Calculated properties

formula & space group & system & method & remark & result \\
\hline
tetragonal Sn₂Mg₄Ca(100) slab & P4₂/mnm & terminated by a half-occupied layer of Ca, with Mg beneath & DFT (r2SCAN) & - & tensile surface stress averaged over directions -0.1 N/m \\
GdNbO4 & I41/a & (001) surface, ending in 2 O over GdNb, from the bulk band edges & hybrid DFT (HSE06) & - & electron affinity 2.9 eV \\
monoclinic ZrHfCa₂O₆ & P2₁/c & substitutional Al on the Zr site (AlZr), in the growth limit that most favours this defect & r²SCAN with HSE06 band edges & - & formation energy with Fermi level at valence band top (charge +2) 0.22 eV; formation energy with Fermi level at valence band top (charge 0) 1.95 eV; formation energy with Fermi level at valence band top (charge -1) 3.19 eV \\
hexagonal MoW₂Se₂S₄ & P6̄m2 & substitutional Nb on the W site (NbW), in the growth limit that most favours this defect & r²SCAN+rVV10 with HSE06 band edges & - & formation energy with Fermi level at valence band top (charge 0) 0.24 eV; formation energy with Fermi level at valence band top (charge -1) 0.35 eV \\
tetragonal MgGeN₂ & I4̄2d & N-on-Ge antisite defect (NGe) & r²SCAN with HSE06 band edges & - & unpaired electrons (charge +1) 0.00; unpaired electrons (charge 0) 1; unpaired electrons (charge -1) 0.00 \\
triclinic Cd₂B₂O₅ & P1̄ & substitutional C on the O site (CO), Wyckoff position 2i (0.27, 0.7, 0.06) & r²SCAN with HSE06 band edges & - & unpaired electrons (charge +2) 0.00; unpaired electrons (charge +1) 1; unpaired electrons (charge 0) 2; unpaired electrons (charge -1) 1; unpaired electrons (charge -2) 0.00 \\
tetragonal Sn₂ZnMgAs₄ & I4̄ & Mg-site vacancy (VMg) & r²SCAN+rVV10 with HSE06 band edges & further charges may be stable & emission width at 300 K (electron capture at charge +1) 0.24 eV \\
Ge & - & Cu interstitial migration, q = +1 & RPA+ on r²SCAN's orbitals & The lowest form's or the saddle's largest moves, in the smaller cell and then in HSE06, add up to over 0.8 Å, so HSE06's value is less sure; In this method r2SCAN's two structures are level within 0.03 eV, so they probably aren't its own minimum and saddle, and its own barrier may be higher & migration barrier (in all three dimensions) 0.01 eV \\
Ge3Si13 & P1 & (12-1) surface, ending in GeSi7 over Ge2Si6, from the bulk band edges & DFT (r2SCAN) & - & electron affinity 4.3 eV \\
monoclinic WCaB₃(100) slab & P2₁/m & B-terminated, with B beneath & DFT (r2SCAN) & - & work function 3.5 eV \\
pyrite-type PtSb₂(110) slab & Pa3̄ & Sb-terminated, with PtSb beneath & DFT (r2SCAN) & - & work function 4.6 eV \\
orthorhombic CuBiS₂(001) slab & Pnma & S-terminated, with Cu beneath, from the bulk band edges & hybrid DFT (HSE06) & - & ionization energy 5.9 eV \\
orthorhombic TaZn₂N₃ & Cmc2₁ & Ta-on-Zn antisite defect (TaZn) & r²SCAN with HSE06 band edges & - & emission width at 300 K (hole capture at charge +2) 0.55 eV \\
monoclinic Al₂Cu₂Te₃Se(201̄) slab & C2 & Cu-terminated, with Se beneath, from the bulk band edges & hybrid DFT (HSE06) & - & electron affinity 3.4 eV \\
MgGa2O4 & P4122 & Si on Ga's site, site 4b at 0.5 0.24 0 & hybrid DFT (HSE06) & further charges may be stable & transition level above valence band (+1/0) 4.71 eV; transition level below conduction band (+1/0) 0.04 eV \\
orthorhombic CuC₂N₃ & Cmcm & substitutional Mg on the Cu site (MgCu) & hybrid DFT (HSE06) & - & transition level above valence band (+1/0) 3.22 eV; transition level below conduction band (+1/0) 0.18 eV \\
tetragonal CdMgGe₂As₄(001) slab & I4̄ & terminated by a half-occupied layer of As, with MgGe beneath, from the bulk band edges & hybrid DFT (HSE06) & - & electron affinity 4.3 eV \\
monoclinic USb₂O₆(111̄) slab & C2/m & terminated by 2 O, with O beneath, from the bulk band edges & r²SCAN+rVV10 & - & ionization energy 6.3 eV \\
triclinic C₁₀H₆N₂O₄ & P1̄ & substitutional F on the O site (FO), 2i site, fractional coordinates 0.29, 0.43, 0.92, in equilibrium with the competing phases the host would decompose into & r²SCAN+rVV10 with HSE06 band edges & further charges may be stable & formation energy with Fermi level at valence band top (charge 0) 1.01 eV; formation energy with Fermi level at valence band top (charge -1) 3.59 eV \\
tetragonal ZnMn₇N₂(101) slab & P4/mmm & terminated by a half-occupied layer of MnZn, with Mn₂N beneath & DFT (r2SCAN) & - & work function 4.1 eV \\
Cu3Au-type PtNi₃(110) slab & - & NiPt-terminated, with 2 Ni beneath & DFT (r2SCAN) & - & work function 4.6 eV \\
Ba2PdO3 & Immm & - & DFT (r2SCAN) & - & nearest neighbours (Pd–O) 2.05 Å; nearest neighbours (Ba–O) 2.66 Å \\
Sc2ZrN2 & Immm & neutral N vacancy, N-rich & DFT (r2SCAN) & - & unrelaxed formation energy 4.90 eV; change of net moment 0.0 μB \\
tetragonal SnHgCu₂Te₄ & I4̄2m & Hg-site vacancy (VHg), in the growth limit that most favours this defect & r²SCAN+rVV10 with HSE06 band edges & further charges may be stable & formation energy with Fermi level in mid gap 0.96 eV \\
Ag3BiCd2O6 & C2/m & (001) surface, ending in half a plane of Ag over 3 O & DFT (r2SCAN) & - & tensile surface stress averaged over directions 0.0 N/m \\
triclinic SnCsSe₃ & P1̄ & substitutional Sb on the Se site (SbSe), Wyckoff position 2i (0.19, 0.62, 0.61) & r²SCAN+rVV10 with HSE06 band edges & - & emission width at 300 K (hole capture at charge -1) 0.31 eV \\
tetragonal Co₂GdBaO₅ & P4/mmm & - & r²SCAN+U & - & formation energy -2.3 eV/atom \\
orthorhombic VCdCuO₄(111) slab & Cmcm & terminated by a half-occupied layer of Cd, with O beneath, from the bulk band edges & DFT (r2SCAN) & - & electron affinity 3.8 eV \\
Zr2TaTe6 & C2/m & - & r²SCAN+rVV10 & - & exfoliation energy 22.5 meV/Å²; exfoliation energy 98 meV/atom; exfoliation energy from a better stacking 22.7 meV/Å²; layer states at Fermi level 0.41 per eV per atom; layer work function 4.75 eV \\
monoclinic C₂H₅LiS & P2₁/c & - & r²SCAN+rVV10 & - & exfoliation energy 8.6 meV/Å²; exfoliation energy 12 meV/atom; layer ionisation energy 4.66 eV; layer electron affinity 0.88 eV \\
triclinic Nb₂Cu₃O₈(112) slab & P1̄ & O-terminated, with O beneath & DFT (r2SCAN) & - & surface energy 0.8 J/m2 \\
tetragonal Bi₂OSe₂(102) slab & P4/nmm & Se-terminated, with Se and O beneath, from the bulk band edges & hybrid DFT (HSE06) & - & ionization energy 6.0 eV \\